DFT results

| formula | space group | case | method | remark | total magnetic moment per atom [μ_B/atom] | experiment |
|---|---|---|---|---|---|---|
| B2 MnNi | #221 | ε_biax = +2.4% in the (110) plane | PBE | not the ground state | 0.0 | - |
| Ti3Mn3InP | #38 | at the lattice parameters of Ti3Mn3InAs | LDA | doubtful | 0.6 | - |
| ordered Na0.5Li0.5MnS2 | #25 | - | PBE | not the ground state | 1.0 | - |
| MnFe5 | #10 | ε_biax = +1% in the (010) plane | PBEsol | - | 1.9 | - |
| CuCrAsBr | #160 | - | PBE | - | 0.8 | - |
| LaNdCuO4 | #107 | - | PBE | - | 0.4 | - |
| Ni3Pt | P-6m2 | on the lattice of Ni3Fe | SCAN | - | 0.6 | unstrained Ni0.75Pt0.25 (alloy): saturation moment per atom 0.44 μB |
| CrPt2CoO4 | #12 | ε_biax = +0.75% in the (001) plane | PBEsol | doubtful | 0.4 | - |
| Pb2FeNbO6 | #225 | ferromagnetic (111) sheets with alternating magnetization | PBEsol | - | 0.0 | - |
| MgMnTe2 | #8 | +2.25% [001] uniaxial strain | AM05 | - | 0.0 | - |
| Fe3Ni3AlSb | Amm2 | +1.5% biaxial strain in the (001) plane, other dimensions held | PBE | - | 0.8 | - |
| VSSe | #187 | (0001) in-plane biaxial strain of +2%, no out-of-plane cell relaxation | LDA (VWN) | - | 0.1 | - |